First-principles data

Calculations on a neutral Ga vacancy in ScGaAl2P4 [P4/mmm] (under +3% of biaxial strain in the (001) plane, 32-atom cell) with r2SCAN yield an avg. 1NN radial relaxation around the defect (+ outward, − inward) of 0.080 angstrom and a greatest distance moved by any host atom of 0.148 angstrom.